First-principles data

WS$_{2}$ with Nb impurities at 10^20.4 cm⁻³, grown at 950 °C under conditions corresponding to 0.85 on a scale from anion-poor (0) to anion-rich (1) was studied in VASP (PBEsol) (remark: an upper limit), where its base-10 logarithm of the compensating charge per cubic centimeter equals 12.

LaNiSi in P4/nmm (no spin) was studied in r2SCAN+rVV10, where its ΔE$_{f}$ equals -0.73 eV per atom.

Within r2SCAN, ZnPdLa$_{2}$ in Fm-3m is found to have a ρ$_{calc}$ of 7.28 g cm⁻³, an atomization energy per atom of 3.87 eV per atom and a DOS at the Fermi level of 0.736 per eV per atom.

Zr2Tl2B in P-3m1 (face: (0 0 1)) was studied in PET-OMat, on slabs that it relaxed and DFT didn't, where its Wulff-averaged surface energy from slabs optimized solely with a machine-learned force field equals 0.87 J/m^2, its fraction of the equilibrium crystal shape covered by its dominant {hkl} family, from slabs relaxed only with a machine-learning potential equals 38 %, its flatness of the equilibrium crystal shape from slabs relaxed only with a machine-learned interatomic potential equals 1.79, its equilibrium morphology elongation from slabs optimized solely with a machine-learned force field equals 1, its equilibrium morphology sphericity from slabs optimized solely with a machine learning force field equals 0.86 and its {001} area fraction of the Wulff shape (slabs relaxed by MLIP only) equals 38 %.

the AuPt$_{2}$Cs (0001) surface in P6$_{3}$/mmc was studied in r2SCAN, where its workfunction equals 1.28 eV.

Within r2SCAN, Rh$_{4}$BaGe$_{4}$ in I4/m is found to have a computed energy gap of 0.00 eV.

2H-CuAlO2 in P63/mmc was studied in r2SCAN, where its ΔE$_{f}$ equals -2.29 eV per atom.

Within the study of a defect (r2SCAN+rVV10, against HSE06's band edges), a H$_\text{i}$ center in LaTlTe$_{2}$ in R-3m is found to have an E$_{f}$(defect) at E$_{F}$ = (E$_{V}$ + E$_{C}$)/2 for the most favorable chemical potentials of 0.99 eV.